{"compound": "sodium hexachlorotitanate", "space_group": "P-3m1, No. 164", "method": "DFT (PBEsol)", "remark": "doubtful: two programs disagree under PBEsol", "birefringence (extraordinary less ordinary index)": -0.121}
{"compound": "Hg3BeS4", "space_group": "I-42m, No. 121", "system": "ε_biax = +1% in the (001) plane", "method": "evGW0@r2SCAN", "computed band gap [eV]": 1.37}
{"compound": "RhMo2Nb2Ta", "space_group": "I4mm, No. 107", "system": "at a pressure of 12 GPa", "method": "r2SCAN meta-GGA", "remark": "without LO-TO splitting", "top optical phonon [cm-1]": 280}
{"compound": "Zn4MgS5", "space_group": "I-4m2, No. 119", "method": "HSE06 hybrid DFT", "mean electron mass [m_e]": 0.21}
{"compound": "GaLa3O", "space_group": "Pm-3m, No. 221", "method": "DFT-LDA", "remark": "without LO-TO splitting", "top optical phonon [cm-1]": 404}
{"compound": "K2SbBr5", "space_group": "C2, No. 5", "method": "r2SCAN+D3(BJ)", "remark": "doubtful: it includes the strain energy of another functional's geometry", "energy of formation [eV/atom]": -1.48}
{"compound": "VTa5CN2", "space_group": "P3m1, No. 156", "method": "DFT (PBEsol)", "elastic constant C44 [GPa]": 120.8, "Poisson's ratio (Hill average)": 0.290, "longitudinal speed of sound in a polycrystal [km/s]": 5.621, "transverse speed of sound in a polycrystal [km/s]": 3.055, "elastic Debye temperature [K]": 432.8}
{"compound": "SnRu2MnSc2", "space_group": "P-3m1, No. 164", "method": "HSE06 hybrid DFT", "bulk modulus [GPa]": 135}